{"compound": "trigonal NaLiZnO₂", "space_group": "P3m1, trigonal", "method": "DFT-PBEsol", "lowest zone-centre optic mode frequency (negative when imaginary) [cm-1]": 145.8, "average lattice thermal conductivity at 300 K [W/m-K]": 5.279, "κ_L (⊥ c, 300 K) [W/m-K]": 6.078, "c-axis lattice thermal conductivity at 300 K [W/m-K]": 3.681, "orientation-averaged phonon thermal conductivity at 300 K for isotopically pure material [W/m-K]": 5.344}
{"compound": "Y2In2S", "space_group": "R-3m", "method": "PBEsol+SOC", "N(E) within ~0.2 eV of E_F [states/eV per atom]": 0.612}
{"compound": "tetragonal Pt₄Al", "space_group": "I4/m, tetragonal", "method": "DFT-PBEsol", "N(E) within ~0.4 eV of E_F [states/eV per atom]": 0.903, "highest Γ-point phonon frequency of the simulation cell [cm-1]": 236.6}
{"compound": "tetragonal TlInCd₂F₄Cl₂", "space_group": "I4mm, tetragonal", "method": "DFT-r2SCAN", "remark": "without LO-TO splitting", "top zone-centre optical mode [cm-1]": 410}
{"compound": "tetragonal Mg₄Bi₂O", "space_group": "I4/mmm, tetragonal", "method": "MACE-MPA-0 (machine-learned potential)", "C44 [GPa]": 21.99, "ν_VRH": 0.234, "longitudinal wave velocity of the polycrystalline aggregate [km s⁻¹]": 3.549, "isotropic aggregate V_S [km s⁻¹]": 2.091, "Debye temperature from elastic constants [K]": 252.9}
{"compound": "tetragonal CaZrPt₂", "space_group": "P4/mmm, tetragonal", "method": "MS0", "remark": "doubtful", "N(E) within ~0.2 eV of E_F [states/eV per atom]": 0.534, "mean carrier speed at the Fermi energy [10⁵ m/s]": 5.579}
{"compound": "tetragonal LuSc₃S₄F₄", "space_group": "I4mm, tetragonal", "system": "(110) in-plane biaxial strain of +2.25%", "method": "DFT-r2SCAN", "lowest zone-centre optic mode frequency (negative when imaginary) [cm-1]": 63.74}
{"compound": "monoclinic ordered Mg₀.₂₅Cd₀.₅Zn₀.₂₅S₀.₂₅Se₀.₇₅", "space_group": "Pm, monoclinic", "method": "DFT-PBEsol", "B_0 [GPa]": 54}
{"compound": "tetragonal Mg₃RhCu₂", "space_group": "P4/mmm, tetragonal", "method": "DFT-PBEsol", "remark": "without LO-TO splitting", "top zone-centre optical mode [cm-1]": 320}
{"compound": "tetragonal FeGa₂Te₄", "space_group": "P4̄2m, tetragonal", "system": "under uniaxial strain of -2.4% in the [001] direction", "method": "PET-OMat-S (machine-learned potential)", "remark": "not the ground state", "volume per atom [Å³/atom]": 30.9}
{"compound": "rhombohedral ordered Cd₀.₄Zn₀.₆S₀.₄Te₀.₆", "space_group": "R3m, rhombohedral", "method": "DFT-PBEsol", "remark": "without LO-TO splitting", "top zone-centre optical mode [cm-1]": 311}
{"compound": "rhombohedral ordered InAs₀.₇₅Sb₀.₂₅", "space_group": "R3m, rhombohedral", "system": "(0001) in-plane biaxial strain of -1%", "method": "DFT-PBEsol", "remark": "without LO-TO splitting", "top zone-centre optical mode [cm-1]": 216}
{"compound": "tetragonal CaCu₂Ge₂", "space_group": "I4/mmm, tetragonal", "method": "DFT-r2SCAN", "ρ [g/cm³]": 6.020, "⟨d_NN⟩ [Å]": 2.580, "a [Å]": 4.120, "unit-cell parameter c [Å]": 10.15, "average distance from the Cu site to its 4 nearest neighbors [Å]": 2.433, "experimental value": "a = 4.139, c = 10.232 Å (ThCr2Si2 type)"}
{"compound": "monoclinic ordered Mg₀.₇₅Hg₀.₂₅Te", "space_group": "Pm, monoclinic", "method": "SevenNet-l3i5 (machine-learned potential)", "lowest zone-centre optic mode frequency (negative when imaginary) [cm-1]": 19.92}
{"compound": "orthorhombic InGaAlSb₃", "space_group": "Cmc2₁, orthorhombic", "method": "DFT-PBEsol", "remark": "without LO-TO splitting", "top zone-centre optical mode [cm-1]": 309}
{"compound": "monoclinic NaCrTiS₄", "space_group": "Cm, monoclinic", "system": "P = 5 GPa", "method": "PBEsol+DMFT", "calculated energy gap [eV]": 0.94}